tetragonal MgSnO2 in P4mm by rev-vdW-DF2 → electron effective mass m* 0.61 mₑ
orthorhombic Nb4C3N in Pmm2 by r2SCAN meta-GGA → density 7.691 g cm⁻³, average nearest-neighbor distance 2.249 Å